Computed values

trigonal Na₂CdSe₂ (P3m1) was studied in DD-r2SCANH with spin-orbit coupling, where its minimum direct energy gap less the fundamental gap with the dielectric-dependent hybrid DD-r²SCANH equals 0.00 eV.
stannite Cu₂HgGeTe₄ was studied in HSE, where its theoretical bandgap energy equals 0.37 eV.
trigonal Al₄V₂O₁₁ (P321) was studied in r2SCAN+rVV10, where its mass density equals 3.48 g/cm^3 and its atomisation energy per atom equals 6.24 eV/atom.
Within GGA-PBE, orthorhombic LuTa₃B₆ (Amm2) is found to have an E_form of -0.78 eV/atom.
Within r²SCAN, AgO (I41/a) is found to have a mass density of 7.65 g/cm^3, a signed distance to the hull of all other phases (positive above) of -33 meV/atom and an atomisation energy per atom of 3.01 eV/atom. In the lab, AgO (P21/c) shows a density of 7.483 g/cm³ (298 K).
Within r²SCAN, orthorhombic LuInF₆ (Imma) is found to have a cell volume per atom of 22.8 Å³ per atom.
Within r2SCAN+U+rVV10, tetragonal MnTi₂O₄ (I4₁/a) (remark: the magnetic order is undecided) is found to have a magnetic moment per atom of 0.43 μ_B/atom.
monoclinic Rh₁₁Pt₇B₂ (Pm) was studied in r²SCAN, where its mass density equals 15.35 g/cm^3, its signed distance to the hull of all other phases (positive above) equals 37 meV/atom, its atomisation energy per atom equals 5.69 eV/atom and its density of states at the Fermi level equals 1.39 per eV per atom.
triclinic Ca₂MnO₂(OH)₃ (P-1) was studied in r2SCAN+U+rVV10, where its largest atomic magnetic moment equals 3.31 μ_B, its magnetic polarization J equals 0.00 T and its ferromagnetic stabilization energy relative to the lowest competing magnetic order equals -42 meV per magnetic atom.
Within r²SCAN, monoclinic FeNiSi₂ (P2₁) is found to have a mass density of 6.55 g/cm^3, a signed distance to the hull of all other phases (positive above) of 8 meV/atom and a density of states at the Fermi level of 0.30 per eV per atom.
monoclinic beryllium carbonate (Cc) was studied in PBE0, where its cell volume per atom equals 10.8 Å³ per atom.
Within r²SCAN, hexagonal Zr₁₀Pb₃Bi₃ (P-62m) is found to have a largest atomic magnetic moment of 0.09 μ_B, a magnetic polarization J of 0.02 T and an absolute spin polarisation at the Fermi level of 13 %.
monoclinic CeSnF₇ (P2₁) was studied in r2SCAN+U, where its E_form equals -3.51 eV/atom.
rhombohedral KRuO₃ (R-3) was studied in r2SCAN+rVV10, where its largest atomic magnetic moment equals 1.37 μ_B, its magnetic polarization J equals 0.00 T and its ferromagnetic stabilization energy relative to the lowest competing magnetic order equals -261 meV per magnetic atom.
TcCl4 (P2/c) was studied in r2SCAN+rVV10, where its largest atomic magnetic moment equals 1.86 μ_B, its magnetic polarization J equals 0.00 T and its ferromagnetic stabilization energy relative to the lowest competing magnetic order equals -14 meV per magnetic atom.
monoclinic silver tetrachloroaurate (P2₁/c) was studied in r²SCAN, where its E_form equals -0.50 eV/atom.